Computed values

## amorphous InGaZnO4 of low density (5.53 g/cm³), In atom (bonded to 6 O; to 5 O without the defect; 1.72 Å from the defect) at an O vacancy (charge +2; the missing O was bonded to 3 In and 1 Ga; nearest metals In at 1.7 Å, Ga at 2.5 Å, In at 2.5 Å, In at 2.6 Å and Zn at 3.0 Å)
DFT (r2SCAN) results
remark: not checked against measurements; a learned potential made the glass; includes a lasting rearrangement of the glass; without the cell's charged background, about 0.2 eV higher per unit of positive charge; with the core hole its sign may differ
In 1s XPS binding energy shift (initial-state approximation) referenced to the mean of all In sites in the defect-free film: -0.32 eV
initial-state chemical shift of the In 1s XPS binding energy from the same atom's defect-free value: -0.07 eV

## amorphous In-Ga-Zn oxide (In:Ga:Zn = 5:1:3), In atom (bonded to 5 O; 2.81 Å from the defect) at interstitial H (charge -1; as H on metal; nearest metals In at 1.9 Å, In at 1.9 Å, In at 2.5 Å, In at 2.8 Å and Zn at 3.3 Å)
DFT (r2SCAN) results
remark: not checked against measurements; a learned potential made the glass; usually not the lowest form at this charge; without the cell's charged background, about 0.2 eV higher per unit of positive charge; with the core hole its sign may differ
In 1s XPS binding energy shift (initial-state approximation) referenced to the mean of all In sites in the defect-free film: 0.08 eV
initial-state chemical shift of the In 1s XPS binding energy from the same atom's defect-free value: 0.06 eV

## amorphous In-Ga-Zn oxide (In:Ga:Zn = 3:1:2), In atom (bonded to 5 O and 1 H; to 5 O without the defect; 2.10 Å from the defect) at interstitial H (charge -1; as H on metal; nearest metals Zn at 1.6 Å, In at 2.1 Å, Zn at 2.6 Å, Zn at 2.7 Å and Zn at 3.1 Å)
DFT (r2SCAN) results
remark: not checked against measurements; a learned potential made the glass; usually not the lowest form at this charge; without the cell's charged background, about 0.2 eV higher per unit of positive charge; with the core hole its sign may differ
In 1s XPS binding energy shift (initial-state approximation) referenced to the mean of all In sites in the defect-free film: 0.02 eV
initial-state chemical shift of the In 1s XPS binding energy from the same atom's defect-free value: -0.17 eV

## amorphous In-Zn mixed oxide with a molar In-to-Zn ratio of 2:1, In atom (bonded to 5 O; 2.24 Å from the defect) at an O vacancy holding one H (charge +1; as H on metal; the missing O was bonded to 3 In and 1 Zn; nearest metals Zn at 2.2 Å, In at 2.2 Å, In at 2.3 Å, In at 2.3 Å and Zn at 3.4 Å)
DFT (r2SCAN) results
remark: not checked against measurements; a learned potential made the glass; without the cell's charged background, about 0.2 eV higher per unit of positive charge; with the core hole its sign may differ
In 1s XPS binding energy shift (initial-state approximation) referenced to the mean of all In sites in the defect-free film: -0.39 eV
initial-state chemical shift of the In 1s XPS binding energy from the same atom's defect-free value: -0.29 eV

## amorphous In-Ga-Zn oxide (In:Ga:Zn = 2:1:1), In atom (bonded to 6 O; 3.15 Å from the defect) at interstitial H (charge -1; as a hydroxyl; nearest metals Zn at 2.1 Å, Zn at 2.3 Å, Ga at 2.3 Å, In at 2.7 Å and In at 3.0 Å)
DFT (r2SCAN) results
remark: not checked against measurements; a learned potential made the glass; it may ionize in a larger cell; metals trap two of the electrons, and in HSE06 such forms are almost never as stable as charge +1; without the cell's charged background, about 0.2 eV higher per unit of positive charge; with the core hole its sign may differ
In 1s XPS binding energy shift (initial-state approximation) referenced to the mean of all In sites in the defect-free film: -0.73 eV
initial-state chemical shift of the In 1s XPS binding energy from the same atom's defect-free value: -0.22 eV

## amorphous In-Ga-Zn oxide (In:Ga:Zn = 10:1:1), In atom (bonded to 6 O; 3.72 Å from the defect) at interstitial H (charge -1; as H on metal; nearest metals In at 1.8 Å, In at 2.1 Å, In at 2.9 Å, In at 2.9 Å and In at 3.2 Å)
DFT (r2SCAN) results
remark: not checked against measurements; a learned potential made the glass; usually not the lowest form at this charge; without the cell's charged background, about 0.2 eV higher per unit of positive charge; with the core hole its sign may differ
In 1s XPS binding energy shift (initial-state approximation) referenced to the mean of all In sites in the defect-free film: -0.20 eV
initial-state chemical shift of the In 1s XPS binding energy from the same atom's defect-free value: 0.06 eV

## amorphous In2O3, In atom (bonded to 4 O; to 5 O without the defect; 2.62 Å from the defect) at an O vacancy (charge +2; the missing O was bonded to 3 In; nearest metals In at 2.4 Å, In at 2.6 Å, In at 2.8 Å, In at 3.8 Å and In at 3.9 Å)
DFT (r2SCAN) results
remark: not checked against measurements; a learned potential made the glass; without the cell's charged background, about 0.2 eV higher per unit of positive charge; with the core hole its sign may differ
In 1s XPS binding energy shift (initial-state approximation) referenced to the mean of all In sites in the defect-free film: 0.53 eV
initial-state chemical shift of the In 1s XPS binding energy from the same atom's defect-free value: 0.43 eV

## amorphous In-Ga-Zn-O (In:Ga:Zn = 4:2:3), In atom (bonded to 5 O; 3.97 Å from the defect) at an O vacancy holding one H (charge -1; as H on metal; the missing O was bonded to 3 In; nearest metals In at 1.7 Å, In at 2.1 Å, In at 2.3 Å, Ga at 3.0 Å and Zn at 3.1 Å)
DFT (r2SCAN) results
remark: not checked against measurements; a learned potential made the glass; it may ionize in a larger cell; metals trap two of the electrons, and in HSE06 such forms are almost never as stable as charge +1; without the cell's charged background, about 0.2 eV higher per unit of positive charge; with the core hole its sign may differ
In 1s XPS binding energy shift (initial-state approximation) referenced to the mean of all In sites in the defect-free film: 0.02 eV
initial-state chemical shift of the In 1s XPS binding energy from the same atom's defect-free value: -0.30 eV